Simulation summary

Task: estimate the DFT-HSE06 result for the (010) surface of HfNb2Sn in P21/m (5.4 Å film) (remark: doubtful: it includes the strain energy of another functional's geometry).
Answer: surface energy γ 2.12 J m-2

Task: estimate the DFT-PBEsol result for the (101) surface plane of MnRh$_{2}$Al$_{3}$ in P4/mmm (11.2-Å-thick slab).
Answer: surface energy γ 2.61 J m-2

Q: What does DFT (LDA) give for the (110) surface of Ca2PdIn in P4/mmm (5.0 Å film) (remark: doubtful: it includes the strain energy of another functional's geometry)?
A: The surface energy γ is 0.76 J m-2.

Task: estimate the PET-OMat-S (machine-learned potential) result for the (110) surface plane of ordered Sr$_{1.5}$Ca$_{0.5}$Zn in P4/mmm (5.5-Å-thick slab).
Answer: surface energy γ 0.39 J m-2

Q: What does AM05 give for the (100) surface plane of FePt$_{2}$Ni in I$\bar{4}$m2 (3.7-Å-thick slab) (remark: doubtful: it includes the strain energy of another functional's geometry)?
A: The surface energy γ is 2.49 J m-2.

Q: What does PET-MAD-S 1.6 (machine-learned potential) give for the (100) surface plane of Ca$_{4}$PbTe$_{5}$ in I4/mmm (9.0-Å-thick slab)?
A: The surface energy γ is 0.57 J m-2.

Q: What does DFT-PBEsol give for the (001) surface plane of ordered Ba$_{0.75}$Sr$_{0.25}$ in Cmcm (3.4-Å-thick slab)?
A: The surface energy γ is 0.43 J m-2.

Q: What does DFT (LDA) give for the (010) surface plane of Ni$_{3}$AgSn$_{2}$Sb in Cm (6.2-Å-thick slab) (remark: doubtful: it includes the strain energy of another functional's geometry)?
A: The surface energy γ is 1.19 J m-2.

Task: estimate the DFT-PBEsol result for the (110) surface plane of Mg$_{4}$Pt$_{5}$Cu in P4/mmm (8.3-Å-thick slab).
Answer: surface energy γ 1.69 J m-2

Task: estimate the BEEF-vdW result for the (101) surface plane of Hf$_{4}$NbZn$_{5}$ in P4/mmm (13.0-Å-thick slab) (remark: doubtful: it includes the strain energy of another functional's geometry).
Answer: surface energy γ 1.86 J m-2

Q: What does DFT-PBEsol give for the (001) surface plane of alpha-PbCl2-type manganese(II) fluoride (13.7-Å-thick slab) (remark: not the ground state; doubtful: the cells may differ in a second way, such as a distortion that only some of them made, so their differences needn't come from the stated change)?
A: The surface energy γ is 0.25 J m-2.

Task: estimate the DFT-PBEsol result for the (100) surface of YNi2SiP in I4mm (5.8 Å film).
Answer: surface energy γ 1.93 J m-2

Q: What does WC give for the (101) surface of BaCaPb in P4/nmm (13.3 Å film) (remark: doubtful: it includes the strain energy of another functional's geometry)?
A: The surface energy γ is 0.78 J m-2.

Q: What does SevenNet-l3i5 (machine-learned potential) give for the (110) surface plane of Hf$_{2}$CuGa in Fm$\bar{3}$m (6.9-Å-thick slab)?
A: The surface energy γ is 1.29 J m-2.

Task: estimate the DFT-PBEsol result for the (110) surface plane of Ta$_{2}$Ni$_{5}$ in Ibam (11.0-Å-thick slab).
Answer: surface energy γ 2.54 J m-2

Q: What does MACE-MPA-0 (machine-learned potential) give for the (11$\bar{2}$0) surface plane of TiIrGe in P$\bar{6}$m2 (8.5-Å-thick slab)?
A: The surface energy γ is 1.93 J m-2.

Task: estimate the DFT-r2SCAN result for the (010) surface plane of KTlCu$_{2}$Cl$_{4}$ in I222 (18.4-Å-thick slab).
Answer: surface energy γ 0.20 J m-2

Q: What does PET-OMat-S (machine-learned potential) give for the (001) surface plane of IrCo in I4$_{1}$/amd (9.3-Å-thick slab)?
A: The surface energy γ is 2.84 J m-2.

Task: estimate the DFT-r2SCAN result for the (010) surface plane of Mg$_{5}$Rh$_{6}$Bi in Cmmm (6.6-Å-thick slab).
Answer: surface energy γ 1.80 J m-2

Task: estimate the DFT-PBEsol result for the (001) surface plane of Ta$_{6}$WMo$_{5}$ in Immm (13.5-Å-thick slab).
Answer: surface energy γ 2.99 J m-2

Task: estimate the WC result for the (10-10) surface of UHg2 in P6/mmm (13.2 Å film) (remark: doubtful: it includes the strain energy of another functional's geometry).
Answer: surface energy γ 1.14 J m-2

Q: What does MACE-MPA-0 (machine-learned potential) give for the (11-20) surface of Ru4Rh3Ni in P-6m2 (6.7 Å film)?
A: The surface energy γ is 2.79 J m-2.

Task: estimate the rev-vdW-DF2 result for the (001) surface of VMo2 in I4/mmm (13.8 Å film) (remark: doubtful: it includes the strain energy of another functional's geometry).
Answer: surface energy γ 3.78 J m-2

Q: What does r2SCAN+SOC give for the (010) surface plane of Sc$_{4}$AsTe$_{4}$ in C2/m (4.0-Å-thick slab) (remark: doubtful: it includes the strain energy of another functional's geometry)?
A: The surface energy γ is 0.64 J m-2.